1. rhombohedral AlLaO3 (R-3c), defect pair of a hydrogen interstitial defect and a magnesium-for-aluminum substitution, charge-state-specific ground-state geometry: HSE06 (remark: rough, as the host's stress is far from linear; the supercell may bias an open shell's anisotropy; not checked against measurements) lowest principal value of the force dipole tensor at defect charge q = +1, Fermi level at the top of the valence band (positive when it dilates the crystal) 6.8 eV, intermediate principal double-force moment of the defect (elastic dipole, positive = expansive), charge +1, Fermi level at the top of the valence band 14.7 eV, elastic dipole tensor, max. principal value (q = +1, EF at VBM, > 0 for expansion) 19.8 eV
2. o-HfO2 (Pca21), defect pair of the oxygen vacancy and a scandium-for-hafnium substitution, charge-state-specific ground-state geometry: DD-r²SCAN (remark: not checked against measurements) lowest principal value of the force dipole tensor at defect charge q = -1, Fermi level at the top of the valence band (positive when it dilates the crystal) -4.1 eV, intermediate principal double-force moment of the defect (elastic dipole, positive = expansive), charge -1, Fermi level at the top of the valence band -2.8 eV, elastic dipole tensor, max. principal value (q = -1, EF at VBM, > 0 for expansion) 1.8 eV
3. alpha-Al2O3 (R-3c), defect pair of a copper interstitial defect and a lanthanum-for-aluminum substitution, charge-state-specific ground-state geometry: HSE06 (remark: not checked against measurements) lowest principal value of the force dipole tensor at defect charge q = +1, Fermi level at the top of the valence band (positive when it dilates the crystal) 44.8 eV, intermediate principal double-force moment of the defect (elastic dipole, positive = expansive), charge +1, Fermi level at the top of the valence band 46.1 eV, elastic dipole tensor, max. principal value (q = +1, EF at VBM, > 0 for expansion) 46.1 eV
4. wurtzite AlN, defect pair of a zirconium-for-aluminum substitution and a hafnium-for-aluminum substitution, charge-state-specific ground-state geometry: r²SCAN (remark: not checked against measurements) lowest principal value of the force dipole tensor at defect charge q = -1, Fermi level at the top of the valence band (positive when it dilates the crystal) 7.3 eV, intermediate principal double-force moment of the defect (elastic dipole, positive = expansive), charge -1, Fermi level at the top of the valence band 32.9 eV, elastic dipole tensor, max. principal value (q = -1, EF at VBM, > 0 for expansion) 36.6 eV
5. anatase TiO2, defect pair of an yttrium-for-titanium substitution and an aluminum-for-titanium substitution, charge-state-specific ground-state geometry: HSE06 (remark: not checked against measurements) lowest principal value of the force dipole tensor at defect charge q = 0 (positive when it dilates the crystal) 12.3 eV, intermediate eigenvalue of the elastic dipole tensor in charge state 0 (positive for lattice expansion) 19.1 eV, P1 in the 0 charge state (elastic dipole principal values ordered P1 ≥ P2 ≥ P3, positive for dilatation of the crystal) 21.5 eV
6. alpha-quartz SiO2, defect pair of a gallium-for-silicon substitution and a carbon-for-silicon substitution, charge-state-specific ground-state geometry: HSE06 (remark: the supercell may bias an open shell's anisotropy; not checked against measurements) lowest principal value of the force dipole tensor at defect charge q = 0 (positive when it dilates the crystal) -6.6 eV, intermediate eigenvalue of the elastic dipole tensor in charge state 0 (positive for lattice expansion) -0.8 eV, P1 in the 0 charge state (elastic dipole principal values ordered P1 ≥ P2 ≥ P3, positive for dilatation of the crystal) 7.2 eV
7. bixbyite In2O3 (Ia-3), defect pair of a zinc-for-indium substitution and a tin-for-indium substitution, charge-state-specific ground-state geometry: r²SCAN (remark: not checked against measurements) lowest principal value of the force dipole tensor at defect charge q = 0 (positive when it dilates the crystal) -8.2 eV, intermediate eigenvalue of the elastic dipole tensor in charge state 0 (positive for lattice expansion) -6.5 eV, P1 in the 0 charge state (elastic dipole principal values ordered P1 ≥ P2 ≥ P3, positive for dilatation of the crystal) -5.3 eV
8. 4H-SiC (P63mc), defect pair of an aluminum-for-silicon substitution and an aluminum-for-silicon substitution, charge-state-specific ground-state geometry: r²SCAN (remark: not checked against measurements) lowest principal value of the force dipole tensor at defect charge q = -1, Fermi level at the top of the valence band (positive when it dilates the crystal) 1.8 eV, intermediate principal double-force moment of the defect (elastic dipole, positive = expansive), charge -1, Fermi level at the top of the valence band 12.5 eV, elastic dipole tensor, max. principal value (q = -1, EF at VBM, > 0 for expansion) 16.1 eV
9. cubic BAs (F-43m), defect pair of the boron vacancy and a carbon-for-arsenic substitution, charge-state-specific ground-state geometry: DD-r²SCAN (remark: not checked against measurements) lowest principal value of the force dipole tensor at defect charge q = -2, Fermi level at the top of the valence band (positive when it dilates the crystal) -20.6 eV, intermediate principal double-force moment of the defect (elastic dipole, positive = expansive), charge -2, Fermi level at the top of the valence band -9.9 eV, elastic dipole tensor, max. principal value (q = -2, EF at VBM, > 0 for expansion) -3.2 eV
10. wurtzite GaN, defect pair of the gallium vacancy and a silicon-for-gallium substitution, charge-state-specific ground-state geometry: r²SCAN (remark: the spin is unsure; not checked against measurements) lowest principal value of the force dipole tensor at defect charge q = 0 (positive when it dilates the crystal) -6.5 eV, intermediate eigenvalue of the elastic dipole tensor in charge state 0 (positive for lattice expansion) -5.9 eV, P1 in the 0 charge state (elastic dipole principal values ordered P1 ≥ P2 ≥ P3, positive for dilatation of the crystal) -0.4 eV
11. ZrHfO4 (Pc), defect pair of a hydrogen interstitial defect and an yttrium-for-hafnium substitution, ordered alloy, lowest-energy configuration for each charge state: r²SCAN (remark: not checked against measurements) lowest principal value of the force dipole tensor at defect charge q = -2, Fermi level at the top of the valence band (positive when it dilates the crystal) 5.2 eV, intermediate principal double-force moment of the defect (elastic dipole, positive = expansive), charge -2, Fermi level at the top of the valence band 11.7 eV, elastic dipole tensor, max. principal value (q = -2, EF at VBM, > 0 for expansion) 23.3 eV
12. bixbyite Y2O3, defect pair of a native oxygen interstitial and an aluminum-for-yttrium substitution, charge-state-specific ground-state geometry: HSE06 (remark: not checked against measurements) lowest principal value of the force dipole tensor at defect charge q = +2, Fermi level at the top of the valence band (positive when it dilates the crystal) -8.9 eV, intermediate principal double-force moment of the defect (elastic dipole, positive = expansive), charge +2, Fermi level at the top of the valence band -4.6 eV, elastic dipole tensor, max. principal value (q = +2, EF at VBM, > 0 for expansion) 4.6 eV
13. ZrSiO4 (I41/amd), defect pair of the oxygen vacancy and a chlorine-for-oxygen substitution, in the lowest-energy configuration along its migration path: DD-r²SCAN (remark: not checked against measurements) lowest principal value of the force dipole tensor at defect charge q = +1, Fermi level at the top of the valence band (positive when it dilates the crystal) -2.4 eV, intermediate principal double-force moment of the defect (elastic dipole, positive = expansive), charge +1, Fermi level at the top of the valence band 5.3 eV, elastic dipole tensor, max. principal value (q = +1, EF at VBM, > 0 for expansion) 23.4 eV
14. diamond cubic Si (Fd-3m), Pt on Si's site next to Zn on Si's site, in its lowest form at each charge: HSE06 lowest principal value of the force dipole tensor at defect charge q = -1, Fermi level at the top of the valence band (positive when it dilates the crystal) -4.4 eV, intermediate principal double-force moment of the defect (elastic dipole, positive = expansive), charge -1, Fermi level at the top of the valence band -1.2 eV, elastic dipole tensor, max. principal value (q = -1, EF at VBM, > 0 for expansion) 7.0 eV
15. diamond-cubic Ge (Fd-3m), Si on Ge's site next to interstitial F, in its lowest form at each charge: r²SCAN lowest principal value of the force dipole tensor at defect charge q = -1, Fermi level at the top of the valence band (positive when it dilates the crystal) -0.1 eV, intermediate principal double-force moment of the defect (elastic dipole, positive = expansive), charge -1, Fermi level at the top of the valence band 2.9 eV, elastic dipole tensor, max. principal value (q = -1, EF at VBM, > 0 for expansion) 2.9 eV
16. ZB GaAs, defect pair of a boron-for-gallium substitution and antisite arsenic on the gallium sublattice, charge-state-specific ground-state geometry: DD-r²SCAN lowest principal value of the force dipole tensor at defect charge q = +2, Fermi level at the top of the valence band (positive when it dilates the crystal) -6.8 eV, intermediate principal double-force moment of the defect (elastic dipole, positive = expansive), charge +2, Fermi level at the top of the valence band -6.7 eV, elastic dipole tensor, max. principal value (q = +2, EF at VBM, > 0 for expansion) -6.2 eV
17. monoclinic ZrO2 (P21/c), Ca on Zr's site next to N on O's site, in its lowest form at each charge: HSE06 (remark: the supercell may bias an open shell's anisotropy; not checked against measurements) lowest principal value of the force dipole tensor at defect charge q = +1, Fermi level at the top of the valence band (positive when it dilates the crystal) 9.6 eV, intermediate principal double-force moment of the defect (elastic dipole, positive = expansive), charge +1, Fermi level at the top of the valence band 12.4 eV, elastic dipole tensor, max. principal value (q = +1, EF at VBM, > 0 for expansion) 17.8 eV
18. wurtzite ZnO (P63mc), defect pair of a nitrogen-for-oxygen substitution and an aluminum-for-zinc substitution, charge-state-specific ground-state geometry: r²SCAN (remark: not checked against measurements) lowest principal value of the force dipole tensor at defect charge q = 0 (positive when it dilates the crystal) -3.1 eV, intermediate eigenvalue of the elastic dipole tensor in charge state 0 (positive for lattice expansion) -3.1 eV, P1 in the 0 charge state (elastic dipole principal values ordered P1 ≥ P2 ≥ P3, positive for dilatation of the crystal) -2.9 eV
19. Si2N2O (Cmc21), bismuth-for-silicon substitution, charge-state-specific ground-state geometry: r²SCAN (remark: a doubtful state; not checked against measurements) lowest principal value of the force dipole tensor at defect charge q = -1, Fermi level at the top of the valence band (positive when it dilates the crystal) 4.8 eV, intermediate principal double-force moment of the defect (elastic dipole, positive = expansive), charge -1, Fermi level at the top of the valence band 16.9 eV, elastic dipole tensor, max. principal value (q = -1, EF at VBM, > 0 for expansion) 30.9 eV
20. zinc blende GaP, defect pair of the phosphorus vacancy and a cadmium-for-gallium substitution, charge-state-specific ground-state geometry: r²SCAN (remark: the spin is unsure; not checked against measurements) lowest principal value of the force dipole tensor at defect charge q = -2, Fermi level at the top of the valence band (positive when it dilates the crystal) -13.2 eV, intermediate principal double-force moment of the defect (elastic dipole, positive = expansive), charge -2, Fermi level at the top of the valence band -11.6 eV, elastic dipole tensor, max. principal value (q = -2, EF at VBM, > 0 for expansion) 1.9 eV
21. argutite (GeO2), defect pair of the germanium vacancy and a zirconium-for-germanium substitution, in the lowest-energy configuration along its migration path: PBEsol (remark: a rival form or path lies close; not checked against measurements) lowest principal value of the force dipole tensor at defect charge q = -4, Fermi level at the top of the valence band (positive when it dilates the crystal) 18.9 eV, intermediate principal double-force moment of the defect (elastic dipole, positive = expansive), charge -4, Fermi level at the top of the valence band 29.9 eV, elastic dipole tensor, max. principal value (q = -4, EF at VBM, > 0 for expansion) 33.3 eV
22. beta-Ga2O3 (C2/m), defect pair of an iron-for-gallium substitution and a beryllium-for-gallium substitution, charge-state-specific ground-state geometry: r²SCAN (remark: the supercell may bias an open shell's anisotropy; not checked against measurements) lowest principal value of the force dipole tensor at defect charge q = +1, Fermi level at the top of the valence band (positive when it dilates the crystal) -14.3 eV, intermediate principal double-force moment of the defect (elastic dipole, positive = expansive), charge +1, Fermi level at the top of the valence band -11.6 eV, elastic dipole tensor, max. principal value (q = +1, EF at VBM, > 0 for expansion) -2.8 eV